Calculated properties

Calculations on a neutral aluminum-on-gallium antisite (site 2 of 3) in Ga<sub>6</sub>AlAs<sub>7</sub> in C2, No. 5 (relative to the pure elements, supercell of 56 atoms) with r²SCAN+SOC (remark: doubtful: it includes the strain energy of another functional's geometry) yield a ΔE<sub>f</sub> of -0.34 eV.